Computed values

| Compound | Space group | Case | Method | Displacement of the Ca atom from the lattice site (charge 0) [Å] |
|---|---|---|---|---|
| HfO2 | P4_2/nmc, No. 137 | Ca-on-Hf substitution (Ca_Hf) | r²SCAN | 0.12 |